Simulation summary

amorphous InGaZnO_x (In/Ga/Zn molar ratio 3/2/1), In atom (bonded to 6 O; 3.54 Å from the defect) at an O vacancy (charge +2; the missing O was bonded to 2 In and 1 Ga; nearest metals Ga at 2.1 Å, In at 2.4 Å, In at 2.4 Å, In at 3.5 Å and Ga at 3.7 Å) / HSE06 on r2SCAN geometries (remark: such values missed their lab check, which had only other elements; a learned potential made the glass) / QCC C_Q for In-115: -236 MHz
monoclinic HfO2 (P21/c), Mg on Hf's site next to Ti on Hf's site, in its lowest form at each charge / r2SCAN meta-GGA (remark: not checked against measurements) / lowest principal elastic dipole moment at charge 0 (positive sign: defect expands the lattice): -12.5 eV / intermediate eigenvalue of the elastic dipole tensor in charge state 0 (positive for lattice expansion): -6.7 eV / largest eigenvalue of the defect force-dipole tensor at charge 0 (positive when the defect expands the lattice): -2.1 eV
GaSb (110) surface, otherwise clean, reaction H* + H* → H2(g) (recombinative desorption) at two top atoms that face each other across a trough (Ga-H and Sb-H), periodic surface cell, 1.58 nm² / HSE06-D3(BJ)//r2SCAN+rVV10 (remark: not checked against measurements) / reaction energy with products at infinite separation: -0.33 eV / reaction energy to the adsorbed products, before desorption: -0.43 eV / product desorption energy: 0.11 eV
polar Pca2₁ phase of ZrO2 with 6.25 cat.% Y and 3.12 cat.% Mo, at zero stress, single quasirandom Zr29Y2MoO64 supercell without domain walls, tensor axes: 1 long axis, 3 along P (P = 0 in fluorite) / DFT-LDA (remark: not checked against measurements) / elastic constant C44: 84 GPa / elastic constant C55: 88 GPa / elastic constant C66: 124 GPa
β-Si3N4(0001) with 6.0 NH2 and 6.0 NH per nm², reaction N-H* + BMe3 → N-BMe2* + CH4 (first ligand exchange), 1.50 nm² cell / HSE06-D3(BJ)//r2SCAN+rVV10 with a CCSD(T) cluster correction (remark: not checked against measurements) / E_ads before reaction (negative = bound): -0.96 eV / reaction energy from separated reactants to separated products: -1.50 eV / pre-desorption reaction energy E_rxn (vs. separated reactants): -1.64 eV / gaseous product desorption energy: 0.14 eV
2H-WSe2, Re replacing W, spin state with total moment 0 μB for defect charge +1 and 1 μB for defect charge 0 / r2SCAN + one-dimensional multiphonon theory with HSE06 coupling (remark: from an extrapolated curve; near or past the s-wave limit, so it only shows fast capture; such values missed their lab check badly, and real capture can be far faster) / direct nonradiative multiphonon electron capture cross section at T = 300 K, initial charge state +1: 2.5e-13 cm²
decomposition of adsorbed CNH2 to adsorbed NH2 and adsorbed atomic carbon on Al-terminated Ni2Al3(10-11) / optB88-vdW//rev-vdW-DF2 (remark: the same calculation in rev-vdW-DF2 missed its lab check) / ETS − EIS, with the adsorbed reactant as initial state: 0.55 eV
aqueous Hf(OH)F2-OHf(OH)3 + HF reaction (Hf–O cleavage, HfO2 cluster model), 3 additional explicit water molecules, 1 M etchant, pathway in which the metal first binds the incoming group / PBE0-D3(BJ)/SMD//B3LYP-D4 (remark: this method missed its lab check; the change with temperature is unreliable; the metal has fewer neighbors than in many solids, so may react far more easily than its film; the metal may hold too few waters; ωB97M-V's barriers on metals are below measured ones; forms with a further bridge, which can be much lower, were left out) / base-10 logarithm of the per-bond Eyring rate in s⁻¹ at 80 °C and an etchant concentration of 1 mol L⁻¹: 4.3
NiSi2 (Fm-3m), Sb replacing Si / PBEsol on r2SCAN geometries (remark: not checked against measurements) / Sb impurity formation energy, referenced to bulk Sb and bulk Si: 1.94 eV
In-doped rutile TiO2 with 1 In replacing Ti and 1 interstitial H per 16 formula units, most favorable arrangement found, P1 symmetry, no external stress / HSE06 on r2SCAN+rVV10 geometries (remark: not checked against measurements; the rutile cell can't hold a distortion that may lower it) / computed energy gap: 3.51 eV
(101)-oriented alpha-cristobalite SiO2 with a silanol number of 4.9 OH/nm2 (all single silanols), reaction In-O-H* + ZnEt2 → In-O-ZnEt* + C2H6 (next cycle's ligand exchange; following O-H* + InMe3 → O-InMe2* + CH4 and then O-InMe2* + H2O → O-InMe(OH)* + CH4 and then O-InMe(OH)* + H2O → O-In(OH)2* + CH4; the grafted In is bonded to one O and one OH of the surface), slab area 1.63 nm² per cell / transition-state theory on HSE06-D3(BJ)//r2SCAN+rVV10 (remark: r2SCAN+rVV10 missed its lab check on barriers; the starting surface has a lower form) / log10 of the first-order rate constant in s⁻¹ for barrier crossing from the adsorbed state at 300 °C: 5.8 / log10 of the first-order rate constant in s⁻¹ for barrier crossing from the adsorbed state at 400 °C: 6.7
MgO (Fm-3m), F replacing O paired with a Mg vacancy, charge +2, spin 3/2, about C2v symmetry, nucleus: Mg with 6 O at 2.00 to 2.25 Å, 2.25 Å from the atom with the most spin, mean of 2 alike / DD-PBE0 on HSE06 geometries (remark: HSE06, which gave the structure, may spread the hole too far; the isotropic part lacks core polarization) / ²⁵Mg Fermi contact term a_iso: 1.83 MHz / anisotropic ²⁵Mg hyperfine coupling constant b (A∥ = a + 2b): -0.29 MHz
reaction AlH3(N(CH3)3)* → AlH2(N(CH3)3)* + H* on Al-terminated γ-TiAl(110) precovered with 3.7 N(CH3)2 per nm², cell cross-section 1.37 nm^2 / harmonic transition-state theory on r2SCAN+rVV10//rev-vdW-DF2 (remark: the same calculation in rev-vdW-DF2 missed its lab check on clean surfaces' barriers; the layer rearranges into a higher form than its reference, and a lower one may exist; the slab's lower magnetic state isn't used; may be too fast, as any rise to the separated fragments isn't counted) / log10 of the probability of reaction per impinging gas molecule at 300 °C, provided the layer does not block it: 0.0
amorphous indium gallium oxide with an atomic In:Ga ratio of 1:1, In atom (bonded to 5 O; 3.84 Å from the defect) (the lower in coupling of 2 such) at an O vacancy holding one H (charge +1; as H on metal; the missing O was bonded to 1 In and 2 Ga; nearest metals Ga at 1.6 Å, In at 2.1 Å, Ga at 2.1 Å, In at 3.5 Å and Ga at 3.7 Å) / HSE06 on r2SCAN geometries (remark: such values missed their lab check, which had only other elements; a learned potential made the glass) / QCC C_Q for In-115: 145 MHz
second transition state in the aqueous cleavage of the Ge-O bond of GeF3-OSi(OH)3 (a cluster model of a silicate of Ge) by HF2⁻, 3 further explicit waters, etchant at 1 mol/L, associative path; at this point: Ge-O forms / B3LYP-D4/C-PCM / interatomic distance r(Ge-O) for the bond to the departing group: 1.776 Å / unsigned wavenumber of the imaginary mode: 73 cm^-1 / bond-forming Ge–O distance: 3.115 Å / angle θ between the incipient bond and the bond to the leaving group (LG): 73 °
gaseous AuS, name: gold monosulfide / binary-encounter-Bethe (BEB) theory on G0W0 levels//ωB97X-D3(BJ) (remark: not checked against measurements) / 10 eV total electron ionisation (EI) cross-section: 0.200 Å² / 12 eV total electron ionisation (EI) cross-section: 0.965 Å² / 15 eV total electron ionisation (EI) cross-section: 2.68 Å² / 20 eV total electron ionisation (EI) cross-section: 5.15 Å² / 30 eV total electron ionisation (EI) cross-section: 8.22 Å² / 50 eV total electron ionisation (EI) cross-section: 10.4 Å²
the reaction AlCl3* → AlCl2* + Cl* on Al-terminated θ-CuAl2(001) precovered with 3.8 (Cp) per nm², 1.83 nm² cell / harmonic transition-state theory on r2SCAN+rVV10//rev-vdW-DF2 (remark: the same calculation in rev-vdW-DF2 missed its lab check on clean surfaces' barriers; the surface itself rearranges; the layer rearranges into a higher form than its reference, and a lower one may exist; the search may have missed a lower arrangement of the layer; only an estimate, as no saddle converged; may be too fast, as any rise to the separated fragments isn't counted) / log10 of the rate constant of the forward reaction in s⁻¹ at 200 °C: -4.4 / log10 of the rate constant of the forward reaction in s⁻¹ at 300 °C: -1.6 / log10 of the rate constant of the forward reaction in s⁻¹ at 400 °C: 0.4
layered hexagonal phase of GaN containing calcium at 16.7% and silicon at 16.7% of the cation sites, constrained to stay flat, in-plane lattice fixed to that of wurtzite (0001) at +2% biaxial strain, one Ga32Ca8Si8N48 special quasirandom structure / HSE06 on r2SCAN+rVV10 geometries (remark: this method missed its lab check) / computed energy gap (counting any defect levels): 2.36 eV
oxidation of Si(GeH3)(SiH3)(OH)–GeH3 (SiGe model cluster) at the Si–Ge bond by CH3COOOH(aq), 1 M etchant, +3 explicit H2O, multi-step oxidation / ωB97M-V/SMD//B3LYP-D4 (remark: this method missed its lab check; the change with temperature is unreliable; ωB97M-V's barriers for Ge and SiGe are far above those from measured etch rates) / ΔG‡ at 80 °C (maximum rise in G from the reactants or any prior minimum): 98.9 kJ/mol / base-10 logarithm of the per-bond Eyring rate in s⁻¹ at 80 °C and an etchant concentration of 1 mol L⁻¹: -1.8
WN (Pm-3m), Sb replacing N, rich limits from the elemental reference phases or the onset of spontaneous vacancy formation, neglecting secondary compound phases / RPBE on r2SCAN geometries (remark: not checked against measurements) / heat of solution of bulk antimony at the W-rich limit: 6.39 eV / heat of solution of bulk antimony at the N-rich limit: 6.86 eV
amorphous InGaZnO_x (In/Ga/Zn molar ratio 5/1/3), In atom (bonded to 6 O; 3.92 Å from the defect) at an O vacancy with one H 2.4 Å away (charge -1; as H on metal; the missing O was bonded to 2 In, 1 Ga and 1 Zn; the metals nearest to the vacant site are In at 1.5 Å, In at 1.8 Å, Zn at 2.6 Å, Ga at 2.9 Å and Zn at 3.7 Å) / HSE06 on r2SCAN geometries (remark: such values missed their lab check, which had only other elements; a learned potential made the glass; it may ionize in a larger cell; metals trap two of the electrons, and in HSE06 such forms are almost never as stable as charge +1) / QCC C_Q for In-115: 122 MHz
HfZrO4 (Pc), Y on Hf's site next to a vacancy of O, polar orthorhombic phase, Hf and Zr in alternate (001) planes, charge 0, spin 1/2, on the O site with 2 Hf and 1 Zr at a mean 2.11 Å, about C1 symmetry, nucleus: Zr with 7 O at 2.04 to 2.28 Å, 3.54 Å from the atom with the most spin / PBEsol on HSE06 geometries (remark: the isotropic part lacks core polarization) / axial hyperfine parameter b of ⁹¹Zr (defined by A∥ = a + 2b): -0.62 MHz
α-Al2O3 (R-3c), Ga on Al's site next to N on O's site, charge +2, spin 1/2, about C1 symmetry, nucleus: O with 3 Al at 1.87 to 2.06 Å and 1 Ga at 2.01 Å, 2.54 Å from the atom with the most spin / HSE06 hybrid DFT / smallest-magnitude principal value of the ¹⁷O hyperfine tensor: 1.32 MHz / intermediate-magnitude principal value of the ¹⁷O hyperfine tensor: 1.67 MHz / ¹⁷O principal hyperfine coupling constant (largest in magnitude): -24.3 MHz / core spin-polarisation contribution to A_iso(¹⁷O): 6.95 MHz
excess Mn atom in non-crystalline HfO2, q = +3, EF = Eg/2 above the VBM, average of the lowest-energy sites of all cells / r2SCAN+rVV10 on r2SCAN geometries (remark: not checked against measurements; a learned potential made the glass; the glass settled further in some cells) / solution energy referenced to bulk Mn: -0.34 eV / E_sol vs. isolated Mn atom: -3.80 eV
aqueous HO2⁻ etch step that breaks the Si-O bond of the SiO2 model cluster Si(OH)F2-OSi(OH)3 but not the etchant's O-O bond, 3 added explicit waters, c(etchant) = 1 mol/L, along the associative path / LC-ωPBE-D3(BJ)/SMD//B3LYP-D4 (remark: this method missed its lab check; the change with temperature is unreliable) / base-10 logarithm of the per-bond Eyring rate in s⁻¹ at 80 °C and an etchant concentration of 1 mol L⁻¹: 1.4
V_O + N near the Al2O3/Al0.25Ga0.75N(0001) interface, amorphous Al2O3 on Al0.25Ga0.75N(000-1) (N face), interface no. 2, 1.1 Å from the interface into the Al2O3 / HSE06 hybrid DFT (remark: one site in one model; a nearby site is lower; a lower state of another sort isn't counted; a lower structure may be missing; not checked against measurements) / nitrogen binding energy referenced to the free atom (Fermi energy at the Al0.25Ga0.75N valence-band maximum, positive if favourable): 3.49 eV
OH/H-terminated Si(100)-(2×1) (one of each per dimer, all OH on the same side of the dimer row), band of the rock of CH3 bonded to C (mixed with the C-C stretch of CH3 bonded to C; N-C stretch of CH2 bonded to C and N; the 2nd highest in wavenumber of 3 such; one mode per cell) at the reacting site after the step O-H* + Hf(NEtMe)4 → O-Hf(NEtMe)3* + HNEtMe, supercell cross-section 1.2 nm² / r2SCAN+rVV10 (remark: the product may have lower forms) / relative contribution of the named vibration to the band: 21 %
bare (10-10) surface of AlN, ordered monolayer of the carboxylic acid C19H38O2 (R-COOH → RCOO* + H*, R = octadecyl, H* on a surface anion), surface density 3.24 molecules per nm², 1 in each cell / rev-vdW-DF2 (remark: this kind of calculation missed its lab check) / z_max(molecules) − z_max(uncoated surface), excluding H atoms: 16.1 Å
amorphous gallium zinc oxide with an atomic Ga:Zn ratio of 1:1, Ga atom (with a share of the trapped electrons; neighbours O at 1.86, 1.91 and 1.93 Å; nearest metal Zn at 2.43 Å; 1.45 Å from the defect) at an O vacancy (charge 0; the missing O was bonded to 1 Ga and 2 Zn; nearest metals Ga at 1.4 Å, Zn at 1.5 Å, Zn at 1.8 Å, Ga at 3.3 Å and Ga at 3.4 Å) / r2SCAN ΔSCF (remark: not checked against measurements; a learned potential made the glass) / gallium 2p core-level binding energy minus its mean value in the film without defects: -0.01 eV
the aqueous cleavage of the Si-N bond of Si(NH2)2(OH)-NH2 (a cluster model of silicon nitride) by H2PO4⁻, 3 further explicit waters, etchant at 1 mol/L, associative path / LC-ωPBE-D3(BJ)/SMD//B3LYP-D4 (remark: this method missed its lab check) / Gibbs free energy of association of the separated reactants into the reactant complex at 25 °C: 3.5 kJ/mol / ΔG_TS1 relative to the sum of the isolated reactants (Si–O bond making, T = 25 °C): 22.1 kJ/mol / relative Gibbs energy of the intermediate adduct (25 °C, separated reactants taken as zero): -31.8 kJ/mol / free energy of the second transition state (Si–N bond breaking) relative to the isolated reactants at 25 °C: -13.8 kJ/mol / ΔG(separated reactants → product complex) at 25 °C: -77.7 kJ/mol
AlFI2(ads) → AlFI(ads) + I(ads) on Al-terminated NiAl(100) / r2SCAN+rVV10//rev-vdW-DF2 (remark: the same calculation in rev-vdW-DF2 missed its lab check; no saddle, as the path falls straight to the products; the top lies below the separated reactants or products) / ΔE_max of the proposed path vs. adsorbed reactant: -0.09 eV / energy of the highest point on the proposed path relative to the gas-phase reactant: -3.24 eV
rutile MgF2 (P42/mnm), vanadium replacing Mg / r2SCAN with HSE06 band edges (remark: less sure for a partly filled d or f shell; an unsure finite-size correction; the host's gap may be too narrow; this method missed its lab check) / (+/2+) charge transition level above the VBM: 2.23 eV / (+/2+) charge transition level below the CBM: 7.24 eV